DFT results

Crystal & Case & Functional & Remark & Average length of the bonds undergoing the stretching vibration [Å] \\
\hline
clean Cu(111) surface & band of the symmetric Mo-Cl stretch of Cl bonded to Cu and Mo (one mode per cell) at the reacting site after the step MoOCl4 → MoOCl3* + Cl*, 0.9 nm² cell & PBEsol & the product may have lower forms & 2.402 \\